HSE06 hybrid DFT gives Al₃PAs₂ [Imm2, #44] a theoretical lowest direct bandgap of 2.293 eV.